[HSE06] In dangling bond with two P and one O back bonds near the interface between Al₂O₃ and In-terminated InP(001), d = 0.4 Å into InP, measured from interface 1 (Al₂O₃ on the upper, cation-terminated (001) face of InP) (remark: one site in one model; one charge is only metastable; this method failed its lab check on Si and SiC): Fermi level position above the InP VBM where the stable charge state changes between 0 and -1 = 1.44 eV
[binary-encounter-Bethe (BEB) theory on Hartree-Fock orbitals with an ωB97M-V threshold] gaseous SnMe2(vinyl), name: dimethyl(vinyl)tin (remark: not checked against measurements): Maxwell-averaged electron ionisation rate coefficient ⟨σv⟩ at Te = 2 eV = 8.9e-16 m³/s, Maxwell-averaged electron ionisation rate coefficient ⟨σv⟩ at Te = 3 eV = 5.1e-15 m³/s, Maxwell-averaged electron ionisation rate coefficient ⟨σv⟩ at Te = 5 eV = 2.6e-14 m³/s, Maxwell-averaged electron ionisation rate coefficient ⟨σv⟩ at Te = 10 eV = 1.2e-13 m³/s
[HSE06] Ta₃Ru₅B₂ (P4/mbm, No. 127), at the r2SCAN equilibrium geometry: vF (Fermi-surface average) = 6.82 ×10⁵ m/s
[B3LYP-D4/C-PCM with 12 explicit outer waters] aqueous-phase [Ni(CH₃S)(H₂O)₅]+, octahedral, triplet, ligand bound by 1 thiol S; ligand, in any protonation state: methanethiolate: mean bond length from Ni to the ligand's thiol S = 2.422 Å, mean bond length ⟨Ni–Ow⟩ = 2.136 Å, number of hydrogen bonds accepted from the solute by outer-shell water molecules = 10, count of accepted hydrogen bonds from outer-sphere water = 6
[harmonic transition-state theory on rev-vdW-DF2] RuCl₃* ⟶ RuCl₂* + Cl* dissociation on the mixed Ru/Si-terminated (110) facet of RuSi (CsCl type) (remark: this method missed its lab check on barriers; the saddle has no imaginary mode on a rigid slab): log10(k1/s⁻¹), forward step, T = 200 °C = 9.5, log10(k1/s⁻¹), forward step, T = 300 °C = 10.2, log10(k1/s⁻¹), forward step, T = 400 °C = 10.6, log10 kb (s⁻¹ per site, unit coverages) at 300 °C = 8.0
[ωB97M(2)//PBE0-D3(BJ)] gas-phase reaction Mo(iBu)Cl5 → MoCl5 + iBu: ΔH_diss(298 K) of the bond = 85.6 kJ/mol
[optB88-vdW//r2SCAN+rVV10] OH-terminated amorphous Al₂O₃ (7.2 OH nm⁻²), reaction Ru(tmm)(CO)3 → Ru(tmm)(CO)2* + CO (Ru(tmm)(CO)3 = tricarbonyl(trimethylenemethane)ruthenium) at a full inhibitor layer of ethanol (bound by EtOH + OH* → C2H5O* + H2O; 5.4 per nm²), less one molecule per cell,, slab cell with a surface area of 1.11 nm² (remark: not checked against measurements; a product has no bond to the surface, and might desorb; one patch of a glass that a learned potential made; the slab has a lower form): energy change of reaction from isolated reactants to adsorbed products = 1.70 eV, net reaction energy with reactants and products at infinite separation = 1.71 eV
[transition-state theory on RPBE//r2SCAN+rVV10] clean Si(001)-2×1, reaction BH3(g) → BH2* + H* (dissociative adsorption; BH2 goes to the Si atom and H to the P atom) at the two atoms of one dimer (bare Si and bare P), 2.36 nm² cell (remark: r2SCAN+rVV10 missed its lab check on barriers; a lower path may exist): log10(k/s⁻¹) from the adsorbed state at 400 °C = 6.9, log10(k/s⁻¹) from the adsorbed state at 600 °C = 8.6, log10(k/s⁻¹) from the adsorbed state at 800 °C = 9.6, log10(k/s⁻¹) from the adsorbed state at 1000 °C = 10.3
[rev-vdW-DF2] acac_ad + H₂O_ad → Hacac_ad + OH_ad on the (321) surface of Mo, Hacac: acetylacetone (enol), acac: acetylacetonate (remark: this method missed its lab check): activation barrier with respect to the separately adsorbed reactants = 0.41 eV
[r2SCAN+rVV10] otherwise Cl-passivated Si(001)-2×1 surface, reaction SiHCl3(g) → SiHCl2* + Cl* (dissociative adsorption) at the two atoms of one dimer (bare Si and bare Si), lateral cell area of 2.36 nm² (remark: not checked against measurements): energy of adsorption before reaction, with negative values for bound states = -0.60 eV, reaction energy from separated reactants to product = -2.16 eV
[r2SCAN + Landauer transport] the fcc Ir(111) / CsCl-type RuAl(110) junction, listed from the bottom up, matched at 15:8 surface cells, strained by up to 1.7%, close-packed rows parallel (remark: this method missed its lab check on sharp joins of pure metals; an idealized interface; it has moments that may be an artifact): areal resistance = 1.14 fΩ m², average reflection probability R for electrons incident from the lower Ir side = 69.6 %, mean interface reflection probability for electrons from the upper RuAl = 58.6 %, areal Landauer conductance = 0.5634 ×10¹⁵ S/m²
[r2SCAN+rVV10] layered hexagonal (held flat) GaN with Gd on 16.7% of the cation sites, clamped to the wurtzite phase's (0001) plane at +2% biaxial strain, one quasi-random Ga40Gd8N48 cell (remark: not checked against measurements): energy above the wurtzite film = 376.3 meV per formula unit
[r2SCAN+rVV10] pristine In₀.₅Ga₀.₅As(110) surface, etch step HBr(g) → Br (on 1 Ga) + H (on 1 As) (HBr splitting its H-Br bond, starting over Ga and As), A = 1.46 nm² per surface cell (remark: not checked against measurements; the alloy is an ordered stand-in): energy of adsorption before the reaction step (negative if bound) = -0.39 eV, reaction energy relative to the separated reactants = -1.28 eV, overall reaction energy of the same dissociative step from non-interacting reactants to the most stable final state found (which may not be bonded as written) = -1.47 eV
[PBEsol on r2SCAN+rVV10 geometries] M-phase (P21/c) ZrO₂ (011) film with 8 layers of metal ions and vacuum on both sides, surface loading of 3 H₂O for every 38 Å² of each face (remark: the same calculation in r2SCAN+rVV10 missed its lab check): γ_surf (mean of both faces, relative to the crystal and free H2O at 0 K) = -0.26 J m⁻², total-energy change on adsorption per H₂O added to the pristine slab (negative if stabilizing) = -1.377 eV
[r2SCAN] amorphous InGaZnO4 (cooled at 270 K/ps), O atom (bonded to 1 In, 1 Ga and 1 Zn at 1.84 to 2.04 Å), defect-free, quenched sample 1 (remark: such values missed their lab check; a learned potential made the glass): ¹⁷O quadrupolar coupling constant C_Q = 5.79 MHz, η (EFG) = 0.24
[r2SCAN+rVV10] freestanding (001)-oriented tetragonal HfO₂ (P42/nmc) thin film with a thickness of 6 cation layers, top and bottom surfaces each with 3 H₂O added per 25 Å², Miller indices of the 3.6 × 3.6 × 5.2 Å cell (remark: not checked against measurements): relative energy of the parent bulk polymorph, referenced to bulk monoclinic P21/c = 127.8 meV per cation
[PBE0-D3(BJ)//ωB97X-D3(BJ)] gaseous MoS2, name: molybdenum disulfide (remark: not checked against measurements): IP_vert = 8.25 eV, adiabatic IP = 8.15 eV, vertical first electron affinity = 2.25 eV, EA_ad = 2.61 eV, E(neutral) − E(anion) at the anion's equilibrium geometry = 2.97 eV
[ωB97X-D3(BJ)] reactant adduct in the vapor-phase protolysis step RhCl₃ + N₂H₄ → Rh(NH₂NH)Cl₂ + HCl, spin singlet: H-Cl internuclear distance for the bond formed in going from reactants to products = 2.64 Å, MBO(H–Cl) for the bond formed during the reaction = 0.04
[r2SCAN + Landauer transport] the Σ33 (714)[11-2] symmetric tilt grain boundary in fcc Ir (remark: this method missed its lab check): areal resistance = 0.543 fΩ m², average reflection probability R = 52.6 %, areal Landauer conductance = 0.9681 ×10¹⁵ S/m²
[transition-state theory on r2SCAN+rVV10] bare Pt(111), reaction Hf(MeCp)2Me2 → C14H19Hf* + H* (by C-H scission; Hf(MeCp)2Me2 = dimethylbis(methylcyclopentadienyl)hafnium), 1.07 nm² cell, gas at 10 Pa (remark: this method missed its lab check on sticking probabilities; a lower path may exist; a lower, reacted state exists; its electronic state is in doubt; with estimated vibrations): log₁₀ of the Arrhenius prefactor for the surface reaction starting from the adsorbed state, in s⁻¹, at 250 °C = 12.5, log k (base 10, k in s⁻¹) for the surface reaction from the adsorbed state at 250 °C = 10.7
[r2SCAN] wurtzite ZnO doped with Y (8.33% of cation sites), charge-compensated by cation vacancies (4.17% of cation sites), stress-free, Zn₄₂Y₄O₄₈ SQS supercell, one configuration, monodomain (remark: not checked against measurements): piezoelectric coefficient e31 = -0.79 C/m², piezoelectric coefficient e15 = -0.61 C/m², clamped-film piezoelectric coefficient e31,f = -1.27 C/m²
[PBEsol] wurtzite GaN with Sr on 16.7% of the cation sites and Ge on 16.7% of the cation sites, stress-free, one quasi-random Ga32Sr8Ge8N48 cell, single domain (remark: the same calculation in r2SCAN+rVV10 missed its lab check; linear only in small strains): d31 = -1.5 pm/V, d15 = -4.8 pm/V
[ωB97M(2)//PBE0-D3(BJ)] the gas-phase reaction Zr(NEtMe)4 → ZrH(NEtMe)3 + MeN=CHMe (remark: not checked against measurements): reaction enthalpy at 298 K = 164.1 kJ/mol
[harmonic transition-state theory on rev-vdW-DF2] hydrogen transfer from HCO* to the Sc/Si-terminated ScSi(010) surface (c < a < b axis convention) to give CO* and H* (remark: this method missed its lab check on barriers; the program warned about an electronic state): log10(k1/s⁻¹), forward step, T = 200 °C = 7.5, log10(k1/s⁻¹), forward step, T = 300 °C = 8.6, log10(k1/s⁻¹), forward step, T = 400 °C = 9.4, log10 kb (s⁻¹ per site, unit coverages) at 300 °C = 7.6
[r2SCAN] Ti vacancy in a stack of amorphous HfO2 and amorphous SiO2 between TiN(001) electrodes with 1.7 more O per nm², in the electrode's outer plane at interface 1 (with the amorphous HfO2), at a site bonded to 5 N + 1 O, 8.6×10¹³ per cm² (remark: one site in one model; not checked against measurements): formation energy at the electrode's Fermi level (against hcp Ti) = 3.85 eV
[HSE06 on r2SCAN geometries] amorphous oxide with a metal composition of In:Ga:Zn = 1:1:4, Zn atom (bonded to 4 O; 2.63 Å from the defect) at interstitial H (charge -1; as a hydroxyl; nearest metals Zn at 2.5 Å, Zn at 2.5 Å, Zn at 2.5 Å, Zn at 2.6 Å and Zn at 3.1 Å) (remark: such values missed their lab check; a learned potential made the glass; metals trap two of the electrons, and in HSE06 such forms are almost never as stable as charge +1; the sign means little, as η is near 1): ⁶⁷Zn C_Q = 20.9 MHz
[B3LYP-D4/C-PCM] third transition state in the aqueous cleavage of the Si-N bond of Si(NH2)(OH)2-NHSiH3 (a cluster model of silicon nitride) by water, 3 further explicit waters, in pure water, associative path; at this point: H transfer: Si–N(leaving group) distance = 2.021 Å, absolute value of the imaginary frequency = 608 cm⁻¹
[HSE06 on r2SCAN+rVV10 geometries] 2H-WSe₂ (space group P63/mmc) with As replacing 2.08% of the Se atoms (6.7×10²⁰ cm⁻³), layered crystal in bulk form, neutral dopant superlattice, r2SCAN+rVV10 cell parameters of the undoped host, SOC excluded (remark: not checked against measurements): energy of the conduction valley at 0.25 of the way from K to H relative to the band edge (undoped host) = 0.256 eV, change on doping in the energy of the conduction valley at 0.25 of the way from K to H relative to the band edge = -0.010 eV, depth of the valence valley at K below the valence band edge (undoped host) = 0.190 eV, change on doping in the depth of the valence valley at K below the valence band edge = 0.015 eV
[r2SCAN] 4H-SiC (P63mc), Fe on Si's site, on the 2b site with 4 C neighbours at a mean 1.89 Å: unpaired-spin count for q = +2 = 2, unpaired-spin count for q = -1 = 5, unpaired-spin count for q = -2 = 4, m_loc(Fe), q = +2, PAW-sphere projection = 2.01 Bohr magnetons, m_loc(Fe), q = -1, PAW-sphere projection = 3.65 Bohr magnetons, m_loc(Fe), q = -2, PAW-sphere projection = 3.17 Bohr magnetons
[rev-vdW-DF2 on r2SCAN+rVV10 geometries] Cs (single atom) / free-standing pristine 1L 1T-HfSe₂ (remark: the same calculation in r2SCAN+rVV10 missed its lab check; may not be converged): transition-state energy for penetration relative to the free atom = 4.28 eV
[rev-vdW-DF2//r2SCAN+rVV10] clean Ru(0001), reaction [C6H15O3Si]* + Ru(PhEt)(Et-chd) → [C6H15O3Si]Ru(PhEt)* + Et-chd (Ru(PhEt)(Et-chd) = (1-ethyl-1,4-cyclohexadiene)(ethylbenzene)ruthenium) at a full inhibitor layer of trimethoxy(propyl)silane (bound by Si(nPr)(OMe)3 → SiC6H15O3* + ½ H2; 1.9 per nm²), less one molecule per cell,, slab cell with a surface area of 1.57 nm² (remark: not checked against measurements): net reaction energy with reactants and products at infinite separation = 2.31 eV
[HSE06] GeO₂-covered Ge(111), Ge atom (bonded to 1 O at 1.80 Å and 3 Ge at 2.44 to 2.49 Å; 1.0 Å into the Ge from the interface) in a stack (remark: one small model of the interface): ground-state Ge partial charge from intrinsic atomic orbitals = 0.49 e